RbAu₂PSe₄ [#23], +0.75% equibiaxial strain in (001) by r2SCAN+SOC → calculated energy gap 1.36 eV
Ge₂ZrTiO₆ [#6] by MACE-MPA-0 (machine-learned potential) (remark: without LO-TO splitting) → top zone-centre optical mode 671 cm^-1
Fe4Co2PtNi3 [Amm2] by vdW-DF2 → DOS near EF (about ±0.2 eV) 0.820 states/eV per atom, spin polarization near the Fermi level -44.44 %, largest local magnetic moment (spin contribution) 2.683 μ_B
WAlSe4 [Cmmm] by PET-MAD-S 1.6 (machine-learned potential) → lowest zone-center optical phonon frequency (negative if imaginary) -38.38 cm^-1
C₇H₆As₂ [#4], in the C₇H₆P₂ lattice by DFT-LDA (remark: doubtful) → hole effective mass (harmonic mean over directions) 2.087 m_0
Cs₂Hg₂Br₂I₃Cl [#6], -0.8% uniaxial strain parallel to [001] by r2SCAN+D3(BJ) → calculated minimum direct energy gap 2.534 eV
Zn₄STe₃ [#156] by PET-OMat-S (machine-learned potential) → lowest zone-center optical phonon frequency (negative if imaginary) 32.47 cm^-1
Zn₂Co [#12] by r2SCAN meta-GGA → volume 12.2 Å^3/atom
SbGa₃Se₄Te₂ [#8], -0.8% uniaxial strain parallel to [100] by PET-MAD-S 1.6 (machine-learned potential) → E_strained − E_unstrained 0.281 meV atom⁻¹, uniaxial stress (+ tensile, − compressive) -0.379 GPa
Pt₃Ag₂Cu₂ [#12] by EAM (force field) → volume 14.4 Å^3/atom
MoFe₃Te₄ [#215] by DFT (PBEsol) → calculated energy gap 0.00 eV
CdSc₂SnO₆ [#146] by HSE06 hybrid DFT → conduction-band effective mass 0.40 m_0